Na2FeO3 (P-1)
functional: r2SCAN
formation energy: -1.67 eV/atom

TlScAlF7 (P-1)
functional: r2SCAN+rVV10
calculated band gap: 4.81 eV